First-principles data

compound  space group  system  theory  remark  result  expt.
L12 MnZn3  Pm-3m  neutral H interstitial, 32-atom cell  DFT (PBE)  not the ground state  largest atomic shift in the host crystal 0.120 Å  -
Sb2SSeTe  R3m  freestanding sheet, 2-layer-thick film  PBE+D3(BJ)  -  ⟨dNN⟩ 2.856 Å; vertical distance between the top and bottom atoms 16.38 Å; mean interlayer spacing ⟨d⟩ 9.525 Å  -
Ti2SiGe  Cmmm  (010) surface, 8.6 Å film  DFT (PBEsol)  -  ⟨dNN⟩ 2.610 Å; separation of the film's two opposite outermost atomic planes 6.681 Å; minimum nearest-neighbour distance 2.597 Å  -
hexagonal ZIS  P63mc  freestanding sheet, 2-layer-thick film  r2SCAN+D3(BJ)  doubtful  work function 7.07 eV  -
stishovite (silicon dioxide)  P42/mnm  (110) surface plane, 14.8 Å slab  DFT (PBEsol)  -  EA 4.10 eV  SiO2 (amorphous): electron affinity = 0.9 eV (300 K, approximate)
SnSi2C3  P3m1  neutral Sn-site vacancy (site 2 of 2), 36-atom host supercell  DFT (PBE)  doubtful: the moment doesn't fit the electron count, so bands are partly filled on this k-mesh  M_tot per cell 1.743 μB; largest single-site spin moment (m_max) 0.362 μB  -
intermetallic WRe2  P-3m1  -  DFT (PBEsol)  -  electronic DOS in a window of about ±0.4 eV centered on the Fermi energy 0.861 states/eV per atom  -
Hf2CN  P4/mmm  -  DFT-LDA  -  electronic DOS in a window of about ±0.2 eV centered on the Fermi energy 0.221 states/eV per atom; ⟨vF⟩ 8.870 10⁵ m/s  -